DFT results

Within r2SCAN+rVV10, amorphous As7Se65Te28 (remark: a learned potential made the glass) is found to have a harmonic heat capacity (500 K) of 0.267 J/(g K) and a harmonic heat capacity (600 K) of 0.268 J/(g K).